## Mn₃Cu₄Ge₂, (101̄0)-oriented slab, thickness ≈ 12 Å, indices referred to the ordered cell
GGA-PBEsol results
magnetic moment per atom: 1.08 μB/atom

## orthorhombic SnGe₂ (Cmcm), (001)-oriented surface, 10.3 Å thick hydrogen-passivated film
MS-B86bl results
WF: 3.86 eV

## cubic Y₃GaO (Pm3̄m), neutral Ga-on-Y antisite defect, 40-atom supercell, elemental reference states
r2SCAN meta-GGA results
formation energy: 1.31 eV

## Cs2Rb2AgAu3S2Se2 (P1)
r²SCAN0 results
remark: doubtful: it includes the strain energy of another functional's geometry
E_mix (ref. CsRbAg₂SSe and CsRbAu₂SSe, both Amm2): -5.193 meV/atom